Simulation summary

[PBEsol] α-cristobalite SiO2(101) with 4.9 single silanols per nm², band of the Si-O stretch of OH bonded to Si (mixed with the motion of the slab's own bonds; 4 modes per cell) at the reacting site before the step Mg-O-H* + HfCl4 → Mg-O-HfCl3* + HCl (earlier: MgCp2 binds at O-H and loses Cp as CpH, then H2O replaces the grafted group's Cp with OH, releasing CpH), 1.6 nm² cell (remark: other bonds also changed, which the equation doesn't show): average length of the bonds undergoing the stretching vibration = 1.647 Å